Sr<sub>2</sub>Pd<sub>4</sub>ZnP<sub>3</sub> (P-4m2, tetragonal), Cu on the Pd site (site 1 of 3), 1 out of 16
functional: HSE
substitution energy: 0.7 eV

calcium diselenite(001) surface (C2/c, monoclinic), 10.7 Å slab
functional: HISS
theoretical band gap: 5.6 eV

ZrCd (P4/nmm), neutral Cd vacancy, 36-atom cell
functional: r2SCAN+rVV10
density of states within about 0.4 eV of the Fermi level: 0.691 states/eV per atom

Sb4STe5, As substituting for Te (site 3 of 3) in a sheet, 1 in 10
functional: GAM
remark: doubtful
substitution energy: 1.0 eV

Fe<sub>8</sub>Ni (I4/mmm, tetragonal)
functional: PBEsol+DMFT
largest lasting moment of a d shell in the paramagnet: 2.012 μB
largest instantaneous moment of a d shell: 2.472 μB

NaHoS2 (R-3m)
functional: HSE
remark: not the ground state
magnetic moment: 1.0 μB per atom

LiLaSn2 (Cmcm), (100) surface, 11.3 Å film
functional: HSE03
work function: 3.3 eV

Mg8In (I4/mmm)
functional: r2SCAN+SOC
density of states within about 0.4 eV of the Fermi level: 0.369 states/eV per atom

delafossite CuInO2 (R-3m), Ru substituting for Cu, 1 in 7
functional: AM05
net spin moment of the cell: 3.074 μB
largest spin moment on one atom: 2.261 μB

CaAu<sub>2</sub>Al (R-3m, rhombohedral), Zr on the Ca site, 1 out of 8
functional: r²SCAN
substitution energy: 1.2 eV

chalcopyrite silver gallium selenide (I-42d, tetragonal), Pd on the Ag site, 1 out of 10
functional: GGA-PBEsol
remark: doubtful: the moment doesn't fit the electron count, so bands are partly filled on this k-mesh
net spin moment of the cell: 0.750 μB
largest spin moment on one atom: 0.314 μB

Fe2CoAl4 (I4/mmm), In substituting for Al, 1 in 16
functional: r²SCAN
substitution energy: 1.5 eV

Zr<sub>2</sub>CoSi(010) surface (Pmc2<sub>1</sub>, orthorhombic), 10.6 Å slab
functional: HSE
theoretical band gap: 0.0 eV

Fe<sub>2</sub>ZnAl (I4/mmm, tetragonal)
functional: vdW-DF
density of states within about 0.4 eV of the Fermi level: 0.709 states/eV per atom
spin polarisation near the Fermi level: -56.37 %
largest spin moment on one atom: 2.121 μB

Hf4C2AsSe (P-6m2)
functional: GGA-PBEsol
volume: 15 Å³ per atom

W<sub>2</sub>MoAl<sub>8</sub> (C2/m, monoclinic), In on the Al site (next to 7 Al and 5 W), 1 out of 24
functional: HSE
remark: doubtful: the average over energy may be far from the value at the Fermi level itself, and can even change the other way
density of states within about 0.4 eV of the Fermi level: 0.120 states/eV per atom